Compound & Space group & Case & Theory & Remark & Result \\
\hline
V$_4$RhPt & #216 & +1.2% isotropic strain within the (001) plane & DFT-r2SCAN & - & electronic density of states near the Fermi level (within about 0.2 eV) 0.836 states/eV per atom; elastic strain energy 3.164 meV/atom; mean in-plane stress σ$_∥$ (positive = tensile) 3.242 GPa \\
ordered SrZr$_{0.5}$Ti$_{0.5}$O$_3$ & #123 & - & evGW0@PBEsol & - & computed min. direct gap 4.500 eV; median energy of optical excitations 9.989 eV \\
ZrIrGa$_5$ & #123 & -1% isotropic strain within the (001) plane & DFT-PBEsol & - & electronic density of states near the Fermi level (within about 0.2 eV) 0.359 states/eV per atom; mean in-plane stress σ$_∥$ (positive = tensile) -1.959 GPa \\
ScBi$_3$Ru$_2$O$_9$ & #12 & under 5 GPa pressure & SevenNet-0 (machine-learned potential) & - & volume 13.0 Å³/atom \\
ordered CdSe$_{0.5}$Te$_{0.5}$ & #129 & +3% [100] uniaxial strain, lateral dimensions fixed & LAK & - & electronic density of states near the Fermi level (within about 0.2 eV) 0.172 states/eV per atom \\
HfZr3Se6Te2 & P3m1 & at 3 GPa & HSE06+D3(BJ) & - & electronic density of states near the Fermi level (within about 0.4 eV) 0.134 states/eV per atom \\
BeHgCdS$_3$ & #44 & - & rSCAN & doubtful: it includes the strain energy of another functional's geometry & E$_f$ -0.66 eV per atom \\
Fe$_2$AsI & #160 & under 1.5 GPa pressure & r²SCAN+rVV10 & - & electronic density of states near the Fermi level (within about 0.2 eV) 0.634 states/eV per atom; average electron speed at the Fermi level 2.379 10⁵ m/s; spin polarization near the Fermi level -25.28 %; maximum spin magnetic moment on a single atom 2.607 Bohr magnetons \\